Compound & Space group & Method & Free-carrier plasma energy without interband screening [eV] & Minimum unscreened ħω_p over polarizations [eV] & Lowest plasmon energy ħω_pl [eV] & Localized surface plasmon resonance quality factor −ε_1/ε_2 at 633 nm & Total solar absorptance of an opaque surface [%] & Visible transmittance T_vis at a film thickness of 10 nm [%] \\
\hline
hexagonal Bi1 In1 N2 Zr4 & P-6m2 & r2SCAN & 4.39 & 2.25 & 14.25 & 0.08 & 40 & 23 \\